Compound & Space group & Functional & Remark & E_f [eV/atom] \\
\hline
AlBiS & Cmc21 & DFT-r2SCAN & - & -0.64 \\
LaAgZn2Si & Imm2 & vdW-DF-cx & doubtful: it includes the strain energy of another functional's geometry & -0.42 \\
SnFeCa & P4/nmm, tetragonal & DFT-PBEsol & - & -0.21 \\
Sn2BiNaO6 & C2/m, monoclinic & DFT-r2SCAN & - & -1.53 \\
Mo2Sr3Se7 & I4/mmm, tetragonal & DFT-r2SCAN & - & -1.16 \\
FeNaCs2ClF5 & I4mm, tetragonal & DFT-r2SCAN & - & -2.71 \\
BiSn2Ag6Co3 & P3m1, trigonal & DFT-PBEsol & - & 0.21 \\
C24H15F6O8PTe8 & P-1, triclinic & rVV10 & - & -0.36 \\
ZnSc2CSn & P4/mmm, tetragonal & DFT-PBEsol & - & -0.51 \\
ZnGeF6 & P-31c & DFT-PBEsol & - & -2.40 \\
YKO2 & P6_3/mmc, hexagonal & SevenNet-l3i5 (machine-learned potential) & - & -2.75 \\
Mn6CrHf5 & Immm, orthorhombic & DFT-r2SCAN & doubtful & -0.06 \\